Computed values

amorphous In-Zn mixed oxide with a molar In-to-Zn ratio of 1:2, Zn atom (bonded to 5 O; to 4 O without the defect; 2.99 Å from the defect) at an O vacancy with one H 4.2 Å away (charge -1; as H on metal; the missing O was bonded to 2 In and 2 Zn; the metals nearest to the vacant site are In at 1.6 Å, Zn at 2.0 Å, Zn at 2.5 Å, In at 3.1 Å and Zn at 3.3 Å) by r²SCAN (remark: such values missed their lab check; a learned potential made the glass; it may ionize in a larger cell; metals trap two of the electrons, and in HSE06 such forms are almost never as stable as charge +1) => ⁶⁷Zn NQCC (C_Q) 23.4 MHz, η (EFG) 0.11
amorphous In-Zn mixed oxide with a molar In-to-Zn ratio of 1:5, Zn atom (bonded to 4 O; 2.39 Å from the defect) at an O vacancy (charge +2; the missing O was bonded to 4 Zn; nearest metals Zn at 1.7 Å, Zn at 2.4 Å, Zn at 2.7 Å, Zn at 2.9 Å and In at 3.1 Å) by LAK on r2SCAN geometries (remark: such values missed their lab check; a learned potential made the glass; includes a lasting rearrangement of the glass) => ⁶⁷Zn NQCC (C_Q) 19.2 MHz
amorphous Ga-Zn oxide (Ga:Zn = 1:2), Zn atom (bonded to 3 O; 3.28 Å from the defect) at an O vacancy (charge +2; the missing O was bonded to 1 Ga and 3 Zn; nearest metals Zn at 2.3 Å, Zn at 2.8 Å, Zn at 3.3 Å, Zn at 3.3 Å and Zn at 3.6 Å) by LAK on r2SCAN geometries (remark: such values missed their lab check; a learned potential made the glass; includes a lasting rearrangement of the glass) => ⁶⁷Zn NQCC (C_Q) 56.4 MHz
amorphous Ga-Zn oxide (Ga:Zn = 1:5), Zn atom (bonded to 4 O; to 5 O without the defect; 3.17 Å from the defect) at an O vacancy holding two H (charge +2; as one H on metal and a hydroxyl; the missing O was bonded to 1 Ga and 3 Zn; nearest metals Ga at 1.7 Å, Zn at 2.1 Å, Zn at 2.1 Å, Zn at 2.3 Å and Zn at 3.4 Å) by LAK on r2SCAN geometries (remark: such values missed their lab check; a learned potential made the glass) => ⁶⁷Zn NQCC (C_Q) -16.5 MHz
amorphous Ga-Zn oxide (Ga:Zn = 1:1), Zn atom (bonded to 4 O; 3.64 Å from the defect) at interstitial H (charge -1; as H on metal; nearest metals Ga at 1.5 Å, Zn at 2.1 Å, Ga at 2.7 Å, Zn at 2.9 Å and Ga at 3.1 Å) by r²SCAN (remark: such values missed their lab check; a learned potential made the glass; usually not the lowest form at this charge) => ⁶⁷Zn NQCC (C_Q) -20.1 MHz, η (EFG) 0.16
a-InGaZnO (In:Ga:Zn = 1:3:6), Zn atom (bonded to 4 O; 2.81 Å from the defect) at an O vacancy holding one H (charge +1; as H on metal; the missing O was bonded to 1 Ga and 3 Zn; nearest metals Ga at 1.8 Å, Zn at 2.0 Å, Zn at 2.3 Å, Zn at 2.8 Å and Ga at 3.4 Å) by r²SCAN (remark: such values missed their lab check; a learned potential made the glass) => ⁶⁷Zn NQCC (C_Q) 29.7 MHz, η (EFG) 0.46
amorphous In-Zn mixed oxide with a molar In-to-Zn ratio of 1:3, Zn atom (bonded to 4 O; 3.94 Å from the defect) at two interstitial H from a split H2 (charge 0; as one H on metal and a hydroxyl; the metals nearest to either H are Zn at 1.6 Å, Zn at 1.7 Å, Zn at 2.5 Å, Zn at 2.5 Å and In at 2.7 Å) by LAK on r2SCAN geometries (remark: such values missed their lab check; a learned potential made the glass; includes a lasting rearrangement of the glass) => ⁶⁷Zn NQCC (C_Q) -19.4 MHz